Computed values

Calculations on Ti diffusion via vacancies in RuAl in Pm-3m, cubic (on the Al sublattice, in a pair with one Al vacancy) with optB86b-vdW on r2SCAN geometries (remark: not checked against measurements; the vacancy wasn't relaxed in its final electronic state) yield a solute–vacancy binding enthalpy at 0 K (positive when the pair is bound) of -0.07 eV.
With optB86b-vdW on r2SCAN geometries, we obtain for Zn migration by the vacancy mechanism in TiN in Fm-3m (on N's site, paired with a vacancy of N) (remark: not checked against measurements) a solute–vacancy binding enthalpy at 0 K (positive when the pair is bound) of -0.01 eV.
Calculations on Co diffusion via vacancies in NiAl in Pm-3m, cubic (on the Al sublattice, in a pair with one Al vacancy) with r2SCAN (remark: not checked against measurements) yield a solute–vacancy binding enthalpy at 0 K (positive when the pair is bound) of -0.01 eV.
With r2SCAN, we obtain for Cu diffusion via vacancies in TaC in Fm-3m, cubic (on the Ta sublattice, in a pair with one Ta vacancy) (remark: not checked against measurements) a solute–vacancy binding enthalpy at 0 K (positive when the pair is bound) of -0.14 eV.